PBEsol predicts that CsCl-type LuHg (Pm-3m) (r2SCAN structure) has a ρ₀λ product (constant mean free path approximation) of 12.0 ×10⁻¹⁶ Ω m².

r2SCAN+SOC predicts that orthorhombic MoRhP (molybdenum rhodium phosphide) (Pnma) (r2SCAN structure, axes b < a < c) has a (ρ₀λ)_a, constant mean free path of 34.8 ×10⁻¹⁶ Ω m², a resistivity–mean free path product for transport along b, constant-λ approximation of 17.5 ×10⁻¹⁶ Ω m², a ρλ along the c axis at constant λ of 46.8 ×10⁻¹⁶ Ω m² and a ρλ (constant λ, from direction-averaged σ) of 27.9 ×10⁻¹⁶ Ω m².

PBEsol predicts that orthorhombic Ba-Rh-In compound BaRhIn2 (Cmcm) (r2SCAN structure, axes a < c < b) has a (ρ₀λ)_a, constant mean free path of 15.5 ×10⁻¹⁶ Ω m², a resistivity–mean free path product for transport along b, constant-λ approximation of 27.5 ×10⁻¹⁶ Ω m², a ρλ along the c axis at constant λ of 18.4 ×10⁻¹⁶ Ω m² and a ρλ (constant λ, from direction-averaged σ) of 19.3 ×10⁻¹⁶ Ω m².

HSE06 gives tetragonal MgPd5P (magnesium palladium phosphide) (P4/mmm) (r2SCAN structure) a (ρ₀λ)_a, constant mean free path of 22.1 ×10⁻¹⁶ Ω m², a ρλ along the c axis at constant λ of 14.7 ×10⁻¹⁶ Ω m² and a ρλ (constant λ, from direction-averaged σ) of 18.9 ×10⁻¹⁶ Ω m².

r2SCAN (VASP) gives CsCl-type PdIn (remark: not checked against measurements) a ρ₀λ product (constant mean free path approximation) of 9.06 ×10⁻¹⁶ Ω m².

r2SCAN gives hexagonal La-Ni-In compound LaNiIn (P-62m) (r2SCAN structure) a (ρ₀λ)_a, constant mean free path of 22.4 ×10⁻¹⁶ Ω m², a ρλ along the c axis at constant λ of 10.9 ×10⁻¹⁶ Ω m² and a ρλ (constant λ, from direction-averaged σ) of 16.6 ×10⁻¹⁶ Ω m².

r2SCAN+SOC predicts that SrNi4Sn2 (I4/mcm) (r2SCAN structure) has a (ρ₀λ)_a, constant mean free path of 19.5 ×10⁻¹⁶ Ω m², a ρλ along the c axis at constant λ of 10.9 ×10⁻¹⁶ Ω m² and a ρλ (constant λ, from direction-averaged σ) of 15.4 ×10⁻¹⁶ Ω m².

HSE06 predicts that D024 ZrPd3 (P63/mmc) (r2SCAN structure) has a (ρ₀λ)_a, constant mean free path of 41.3 ×10⁻¹⁶ Ω m², a ρλ along the c axis at constant λ of 24.4 ×10⁻¹⁶ Ω m² and a ρλ (constant λ, from direction-averaged σ) of 33.6 ×10⁻¹⁶ Ω m².

LAK gives hexagonal Nb5Pt3O (niobium platinum oxide) (P63/mcm) (r2SCAN structure) a (ρ₀λ)_a, constant mean free path of 24.7 ×10⁻¹⁶ Ω m², a ρλ along the c axis at constant λ of 12.5 ×10⁻¹⁶ Ω m² and a ρλ (constant λ, from direction-averaged σ) of 18.7 ×10⁻¹⁶ Ω m².

r2SCAN gives orthorhombic Ag2Te2O7 (Imma) (r2SCAN structure, axes a < c < b) (remark: its Fermi surface is small, so slight doping could change this greatly; it has a gap, or nearly one, in some functional, so may be no metal) a (ρ₀λ)_a, constant mean free path of 289 ×10⁻¹⁶ Ω m², a resistivity–mean free path product for transport along b, constant-λ approximation of 209 ×10⁻¹⁶ Ω m², a ρλ along the c axis at constant λ of 419 ×10⁻¹⁶ Ω m² and a ρλ (constant λ, from direction-averaged σ) of 282 ×10⁻¹⁶ Ω m².

r2SCAN+SOC gives C40 NbSi2 (P6222) (r2SCAN structure) a (ρ₀λ)_a, constant mean free path of 20.2 ×10⁻¹⁶ Ω m², a ρλ along the c axis at constant λ of 20.1 ×10⁻¹⁶ Ω m² and a ρλ (constant λ, from direction-averaged σ) of 20.2 ×10⁻¹⁶ Ω m².

PBEsol predicts that LiCaSi2 (Pnma) (r2SCAN structure, axes b < a < c) has a (ρ₀λ)_a, constant mean free path of 33.9 ×10⁻¹⁶ Ω m², a resistivity–mean free path product for transport along b, constant-λ approximation of 16.4 ×10⁻¹⁶ Ω m², a ρλ along the c axis at constant λ of 43.7 ×10⁻¹⁶ Ω m² and a ρλ (constant λ, from direction-averaged σ) of 26.5 ×10⁻¹⁶ Ω m².